Computed values

Ba2PdPtH8 [C2/m]
functional: r²SCAN
atomic volume: 14.3 Å³ per atom

La3C [R-3m]
functional: OFR2
density of states within about 0.2 eV of the Fermi energy: 1.288 states/eV per atom
average Fermi velocity: 2.517 10⁵ m/s